Simulation summary

crystal & system & functional & d(Al_ads–Co_surf), shortest [Å] & shortest Al(adsorbate)–Al(surface) bond length [Å] & d(Al_ads–P_surf), shortest [Å] & Al–Cl bond distance in the adsorbate [Å] \\
\hline
AlCl on Al/Co-terminated CoAl(110) with 5.5 preadsorbed P atoms/nm² & lateral cell area: 0.91 nm² & rev-vdW-DF2 & 2.45 & 2.57 & 2.90 & 2.10 \\